DFT results

DFT-PBEsol predicts that boron replacing selenium (BSe) in cubic zinc monoselenide (charge state -1, 2 unpaired electrons) (remark: its small supercell probably lowers the symmetry; from a small supercell, whose images affect the defect strongly; one k-point may split these falsely by several percent) has a B self-force constant along the softest principal axis of 6.5 eV/Å², an on-site force constant of B along the intermediate principal axis of 6.6 eV/Å² and an on-site force constant of B along the stiffest direction of 13.0 eV/Å².